## orthorhombic AlGaN$_{2}$(100) [wurtzite (11-20)] on top of rock-salt KF(100)
r2SCAN+rVV10 with HSE06 band edges results
valence-band offset (film minus the substrate): 6.24 eV
conduction-band offset (film minus the substrate): 2.23 eV

## Rh(111)/baddeleyite-type ZrO$_{2}$($\bar{1}$11) interface
r2SCAN+rVV10 results
remark: this method failed a lab check: a work of adhesion's change between two substrates
interface separation energy: 1.46 J/m^2
work of adhesion (limited to the metal's work of cohesion): 1.46 J/m^2
Young contact angle θ$_{Y}$: 117 °

## hexagonal Mg(10$\bar{1}$0) on top of cubic BeSe(110)
r2SCAN+rVV10 with HSE06 band edges results
remark: this method failed a lab check: a barrier's change between two metals on one substrate
electron barrier height: 1.26 eV
hole barrier height: 2.08 eV

## ZnSTe (Te content 31.25%)/ZnSe heterojunction, strained to GaAs (001)
HSE06 + spin-orbit coupling results
conduction-band offset (second layer minus the first layer): -0.0760 eV
valence-band offset (first layer minus the second layer): 0.361 eV
calculated band gap E$_{g}$ of the first layer: 2.03 eV
calculated band gap E$_{g}$ of the second layer: 2.32 eV

## orthorhombic Bi$_{2}$O$_{2}$S(110) on top of rhombohedral KLaS$_{2}$(0001)
r2SCAN+rVV10 with HSE06 band edges results
valence-band offset (film minus the substrate): -0.127 eV
conduction-band offset (film minus the substrate): -2.24 eV

## ZnCdSe (Zn content 56.25%)/CdMgSe (Cd content 12.5%) heterojunction, strained to InP (001)
HSE06 + spin-orbit coupling results
conduction-band offset (second layer minus the first layer): 0.674 eV
valence-band offset (first layer minus the second layer): 0.698 eV
calculated band gap E$_{g}$ of the first layer: 1.78 eV
calculated band gap E$_{g}$ of the second layer: 3.15 eV

## Fm-3m VN(100) on Fm-3m Ac(100)
r2SCAN+rVV10 results
work of separation per unit area: 1.78 J/m^2
shortest interfacial contact distance: 2.53 angstrom
work function of the film minus that of the substrate: 1.18 eV

## P63/mmc Mg(0001) on R-3m RbTmO2(10-14)
r2SCAN+rVV10 results
shortest interfacial contact distance: 2.01 angstrom
potential step due to the interface dipole: 2.91 eV

## 1L-GaS/1L-MoSeTe
HSE06 with r2SCAN's spin-orbit shift results
calculated band gap E$_{g}$ of the bottom layer: 1.59 eV
calculated band gap E$_{g}$ of the top layer: 3.30 eV

## ilmenite-type CaSnO$_{3}$(0001)/hexagonal MoSe$_{2}$(0001)
r2SCAN+rVV10 results
work of separation per unit area: 0.457 J/m^2
shortest interfacial contact distance: 3.20 angstrom
potential step due to the interface dipole: -0.523 eV

## 1L-SnSe$_{2}$/1L-GaSe
r2SCAN+rVV10 with HSE06 band edges results
remark: this method failed a lab check: barrier for holes
valence-band offset (bottom layer minus the top layer): 0.141 eV

## B2 HoRh(110)/cubic YPd$_{3}$(110)
r2SCAN+rVV10 results
work of separation per unit area: 3.36 J/m^2
shortest interfacial contact distance: 2.61 angstrom
work function of the film minus that of the substrate: -0.680 eV

## rutile IrO$_{2}$(110)/cubic FeSi(100)
r2SCAN+rVV10 results
shortest interfacial contact distance: 1.72 angstrom
potential step due to the interface dipole: 1.36 eV

## orthorhombic RuSb$_{2}$(010)/tetragonal AlInP$_{2}$(100) [zincblende (110)], fit 3
r2SCAN+rVV10 results
work of separation per unit area: 1.48 J/m^2
shortest interfacial contact distance: 2.49 angstrom
potential step due to the interface dipole: -0.283 eV

## rhombohedral CaSnF$_{6}$(01$\bar{1}$2)/orthorhombic SrZnO$_{2}$(001)
r2SCAN+rVV10 results
work of separation per unit area: 1.25 J/m^2
shortest interfacial contact distance: 2.27 angstrom
potential step due to the interface dipole: 0.616 eV

## orthorhombic Y$_{3}$Cu$_{4}$Si$_{4}$ (Immm)
r²SCAN results
E$_{form}$: -0.7 eV atom⁻¹

## 1L WS$_{2}$ in contact with ZrC(100)
r2SCAN+rVV10 with HSE06 band edges results
remark: this method failed a lab check: a barrier's change between two contacts, against spectra
electron barrier height: 0.273 eV
hole barrier height: 1.79 eV

## kesterite Cu$_{2}$ZnSnS$_{4}$(001)/tetragonal Cu$_{2}$ZnGeSe$_{4}$(001), fit 2
r2SCAN+rVV10 results
work of separation per unit area: 1.17 J/m^2
shortest interfacial contact distance: 2.26 angstrom
potential step due to the interface dipole: 0.453 eV

## trigonal SnS$_{2}$(0001)/cubic GaN(110), fit 2
r2SCAN+rVV10 results
work of separation per unit area: 0.418 J/m^2
shortest interfacial contact distance: 2.72 angstrom
potential step due to the interface dipole: -0.390 eV

## Si(110) with a Lu overlayer
r2SCAN with HSE06 band edges results
electron barrier height: 0.475 eV
hole barrier height: 0.644 eV

## L10 MnPt(001) on top of orthorhombic SiS$_{2}$(010)
r2SCAN+rVV10 with HSE06 band edges results
remark: this method failed a lab check: a barrier's change between two metals on one substrate
electron barrier height: 2.22 eV
hole barrier height: 1.66 eV

## InGaAs (In content 25%)/InAlAs (In content 25%) heterojunction, strained to In$_{0.125}$Al$_{0.875}$As (001)
HSE06 + spin-orbit coupling results
conduction-band offset (second layer minus the first layer): 0.584 eV
valence-band offset (first layer minus the second layer): 0.403 eV
calculated band gap E$_{g}$ of the first layer: 0.908 eV
calculated band gap E$_{g}$ of the second layer: 1.90 eV

## hexagonal MoC(11$\bar{2}$0)/CaCu5-type YCo$_{5}$(0001)
r2SCAN+rVV10 results
work of separation per unit area: 4.43 J/m^2
shortest interfacial contact distance: 1.95 angstrom
work function of the film minus that of the substrate: -0.161 eV

## P63/mcm Hf5Ge3(10-10) on P63/mmc Al5C3N(0001)
r2SCAN+rVV10 with HSE06 band edges results
remark: this method failed a lab check: a barrier's change between two metals on one substrate
electron barrier height: 0.210 eV
hole barrier height: 2.09 eV

## hexagonal Y$_{7}$Rh$_{3}$ (P6$_{3}$mc)
r²SCAN results
volume: 26 A^3/atom

## bcc Nb(110)/tetragonal MnPd(101)
r2SCAN+rVV10 results
work of separation per unit area: 3.63 J/m^2
shortest interfacial contact distance: 2.60 angstrom
work function of the film minus that of the substrate: -0.0276 eV

## body-centered tetragonal In(001) on top of orthorhombic CaSc$_{2}$O$_{4}$(001), fit 2
r2SCAN+rVV10 with HSE06 band edges results
remark: this method failed a lab check: a barrier's change between two metals on one substrate
electron barrier height: 1.66 eV
hole barrier height: 3.54 eV

## Pnma LaYO3(100) on Fm-3m Ar(110)
r2SCAN+rVV10 results
work of separation per unit area: 0.139 J/m^2
shortest interfacial contact distance: 3.17 angstrom
potential step due to the interface dipole: 0.489 eV

## Zn0.875Cd0.125Te/ZnTe on GaSb(001)
HSE06 + spin-orbit coupling results
conduction-band offset (second layer minus the first layer): 0.107 eV
valence-band offset (first layer minus the second layer): 0.0112 eV
calculated band gap E$_{g}$ of the first layer: 1.84 eV
calculated band gap E$_{g}$ of the second layer: 1.96 eV

## MoSi2-type FeAl$_{2}$ (I4/mmm)
r²SCAN results
shear modulus G: 120 GPa
Young's modulus E: 274 GPa

## L12 HfIr$_{3}$(100)/cubic PbSe(100)
r2SCAN+rVV10 results
remark: this method failed a lab check: work of separation
work of separation per unit area: 2.33 J/m^2

## 4H-CdBr$_{2}$(0001) [4H polytype] on top of monoclinic La$_{2}$Si$_{2}$O$_{7}$(001)
r2SCAN+rVV10 with HSE06 band edges results
valence-band offset (film minus the substrate): -1.01 eV
conduction-band offset (film minus the substrate): -4.07 eV